{"compound": "ordered TaMo₁.₅W₁.₅", "space_group": "Pmmn, orthorhombic", "system": "periodic 2/2 multilayer", "method": "HSE06 hybrid DFT", "volume per atom [Å³/atom]": 16.1}
{"compound": "Bi1 Sb1 Sc3 Te1", "space_group": "P2/c, monoclinic", "system": "periodic 2/2 multilayer", "method": "HSE12", "volume per atom [Å³/atom]": 25.7}